Calculated properties

The ligand transfer Cl* + Al(CH3)3 → CH3* + AlCl(CH3)2, which hands CH3 to a top Hf atom (originally bonded to 4 O and 3 Cl) on chlorine-terminated m-HfO₂(-111) with a Cl surface density of 9.2 nm⁻² (1.31 nm² cell) was studied in r²SCAN+rVV10 (remark: not checked against measurements; a far lower form of the product probably exists; includes the strain of a crowded layer), where its ΔE_rxn (separated reactants → separated products) equals 0.29 eV, its reaction energy to the adsorbed products, referenced to the separated reactants, excluding desorption equals -0.15 eV and its energy to desorb the gaseous product equals 0.44 eV.